With DFT (LDA), we obtain for monolayer α-In₂Se₃ (tetrahedral side up) atop monolayer α-In₂Se₃ (tetrahedral side down) in the AbBcA BaCcB arrangement (at +4% biaxial strain, sites lettered from the bottom, anions in capitals) (remark: not checked against measurements; rough, as the gap is nearly or fully closed) a valence band edge referenced to the upper vacuum level of -5.093 eV and an E_CBM − E_vac (top side) of -5.087 eV.
Calculations on a 5-layer stack of MoS2 in AbA BcB AbA BaB CbC stacking (sites lettered from the bottom, anions in capitals) with DFT (LDA) (remark: not checked against measurements) yield a valence band edge referenced to the upper vacuum level of -5.311 eV and an E_CBM − E_vac (top side) of -4.521 eV.